| Compound | Space group | Functional | Bulk modulus [GPa] |
|---|---|---|---|
| Mn2 Nb1 Ta1 | P4/mmm | PBEsol | 249 |
| Ir1 Sc2 | I4/mmm | PBEsol | 89 |